DFT-HSE06 predicts that Na3Ga2RhO6 (space group C2/m) has a calculated minimum vertical gap between the valence and conduction bands of 4.32 eV and a calculated E_gap with SO coupling of 4.24 eV. DFT-r2SCAN predicts that La2Si (space group Pnma) has a magnetization M of 0.60 Bohr magnetons per atom.